- monoclinic gallium oxide, C_O-Sn_Ga, charge +1, at a 3-fold site of O and a 6-fold site of Ga, Cs symmetry, atom: the defect's C, with 1 O, 2 Ga and 1 Sn as neighbours: DFT (r2SCAN) largest principal self-force constant with all other atoms frozen 28.9 eV/Å², intermediate principal value of the onsite force-constant tensor Φii (all other atoms clamped) 25.4 eV/Å², on-site force constant along the softest direction (all other atoms fixed) 16.6 eV/Å²
- ligand-exchange reaction NbCl₅ + Al(N(CH₃)₂)3 → Nb(N(CH₃)₂)Cl₄ + Al(N(CH₃)₂)2Cl in the gas phase: PBE0-D3(BJ) on a saddle from the learned potential OrbMol-v2 (remark: not checked against measurements; DFT didn't confirm this saddle) TS electronic energy relative to the isolated reactants (singlet surface, step 2 of 2) -91.0 kJ/mol
- α-alumina (space group R3̄c, rhombohedral), Cu_Al center, charge +1, spin 1/2, about C1 symmetry, nucleus: O with 3 Al at 1.87 to 1.99 Å and 1 Cu at 1.96 Å, 1.96 Å from the atom with the most spin: DD-PBE0 on HSE06 geometries isotropic ¹⁷O HFCC -35.4 MHz, ¹⁷O dipolar hyperfine coupling T (A∥ = a_iso + 2T) -20.7 MHz, ¹⁷O nuclear quadrupole coupling e²Qq/h -5.15 MHz, spin-up minus spin-down electron count in the atom's Voronoi cell 0.113 electrons
- an O vacancy near the interface of Si4O5N2 on Si(001), 0.3 Å into the amorphous Si4O5N2 from interface 1, total charge 0, reaction: Si-Si + H2O → Si-OH + H-Si: RPBE (remark: one path at one site in one model; an end point may not be fully relaxed; more than one step, with one saddle converged; the path dips below its end; not checked against measurements) activation energy of the reverse reaction 0.81 eV
- β-silicon carbide, B_C center, 3C polytype, charge 0, spin 1/2, about C1 symmetry, nucleus: C with 4 Si at 1.88 to 1.90 Å, 3.12 Å from the atom with the most spin: r²SCAN on HSE06 geometries (remark: in a test radical the isotropic part was over 25% off the all-electron value) isotropic HFCC for ¹³C 15.9 MHz, ¹³C anisotropic hyperfine parameter b (A∥ = a + 2b) 6.56 MHz
- cobalt monosilicide (CoSi) (space group P2₁3, cubic), free-standing (100) slab, 0.88 nm thick,, N = 16 atomic layers, both surfaces ending in Co/Si, truncated 0.87 Å above the next Co/Si layer, T = 300 K, J ∥ lower-conductance in-plane <100> axis, atomic-sphere-projected weights: DFT (r2SCAN) (remark: magnetic here, unlike the bulk, perhaps spuriously; functionals differ widely on its moments) fraction of the ballistic conductance carried by layer 1 from the top (Co) 11.1 %, fraction of the ballistic conductance carried by layer 2 from the top (Si) 1.0 %, fraction of the ballistic conductance carried by layer 3 from the top (Si) 1.8 %, fraction of the ballistic conductance carried by layer 4 from the top (Co) 15.2 %, fraction of the ballistic conductance carried by layer 5 from the top (Co) 11.1 %, fraction of the ballistic conductance carried by layer 6 from the top (Si) 0.7 %
- BeTa₂ (space group I4/mcm, tetragonal): RPBE (remark: not checked against measurements) λ 0.494, λtr (∥ a) 0.523, transport electron-phonon coupling constant λtr along c 0.492, logarithmic average phonon frequency ω_log 15.0 meV
- gas-phase dissociative ionization e⁻ + ZnMe(CH2tBu) → Zn(CH2tBu) + CH3⁺ + 2 e⁻: ωB97M-V//ωB97X-D3(BJ) (remark: not checked against measurements) thermochemical onset at 0 K 12.88 eV
- amorphous InGaZnO4, In atom (bonded to 5 O; 2.90 Å from the defect) at interstitial H (charge -1; as H on metal; nearest metals Ga at 1.6 Å, Zn at 1.7 Å, In at 2.9 Å, Zn at 3.0 Å and Zn at 3.5 Å): DFT (r2SCAN) (remark: not checked against measurements; a learned potential made the glass; usually not the lowest form at this charge; includes a lasting rearrangement of the glass; without the cell's charged background, about 0.2 eV higher per unit of positive charge; with the core hole its sign may differ) In 1s BE shift (initial state only) vs. mean In BE of the defect-free film -0.15 eV, initial-state ΔBE(In 1s) vs. the same atom without the defect 0.08 eV
- F-terminated Si(100)-(2×1) (one F per dimer atom), Cl atom (in AlCl2; bonded to Al; Cl-Al 2.13 Å) of reacted AlCl3 (split into AlCl2F (with F from the slab, on F) and Cl (on Si)), coverage 0.85 × 10¹⁴ cm⁻²: PBEsol ΔSCF on r²SCAN+rVV10 geometries (remark: not checked against measurements; other products may be lower) chemical shift ΔEb of the chlorine 2p3/2 binding energy relative to chlorine bonded to aluminum in AlCl₃ vapour -1.59 eV
- the gas-phase ligand exchange RhCl(PF3)2 + SiH3N(CH3)2 → Rh(N(CH3)2)(PF3)2 + SiH3Cl: PBE0-D3(BJ)//ωB97X-D3(BJ) (remark: not checked against measurements) enthalpy change from reactants to products at 298 K 20.8 kJ/mol
- Q³ α-cristobalite SiO₂(101) surface (4.9 SiOH nm⁻²), band of the C-C stretch of CH bonded to two C and Hf (mixed with the bend of CH bonded to two C and Hf; the 2nd highest in wavenumber of 3 such; 6 modes per cell) at the reacting site after the step O-H* + Hf(MeCp)2Me(OMe) → O-Hf(MeCp)2(OMe)* + CH4, in-plane cell area of 1.6 nm²: r²SCAN+rVV10 (remark: the product may have lower forms) bond length averaged over the stretching bonds 1.416 Å, Cartesian interatomic force constant along the bond 29.0 eV/Å², weight of the assigned motion in the band 52 %
- gas-phase reaction TaCl4(NHMe) → TaHCl4 + HN=CH2: CCSD(T)//PBE0-D3(BJ) (remark: not checked against measurements) reaction enthalpy change, ΔH_rxn (298 K) 219.1 kJ/mol
- Ru(cyclo[CCHCHCHCH]) adspecies on the (101̄5) surface of ruthenium: rev-vdW-DF2 shortest bond from adsorbate Ru to surface Ru 2.47 Å, closest C(ads)–Ru(surf) contact 2.15 Å, internal Ru-C bond length of the adsorbate 2.07 Å, maximum C-C bond length within the adsorbate 1.47 Å
- adlayer of NbCp on Si-terminated NbSi2(10-12), in-plane cell area 2.05 nm²: rev-vdW-DF2 work function at a coverage of 0.5 per nm² 4.51 eV, layer-averaged Bader charge of the adsorbates at a surface density of 0.5 nm⁻² 0.71 e, work function at a coverage of 1.0 per nm² 4.17 eV, layer-averaged Bader charge of the adsorbates at a surface density of 1.0 nm⁻² 0.68 e, work function at a coverage of 1.5 per nm² 4.07 eV, layer-averaged Bader charge of the adsorbates at a surface density of 1.5 nm⁻² 0.63 e
- wurtzite-structure Al₀.₆₇Sc₀.₃₃N with 12.5% of its cation sites occupied by Gd, σ = 0, single SQS configuration, Al₂₆Sc₁₆Gd₆N₄₈: r²SCAN+rVV10 average Bader charge of Al 2.48 e, average Bader charge of Sc 1.88 e, average Bader charge of Gd 1.86 e, average Bader charge of N -2.21 e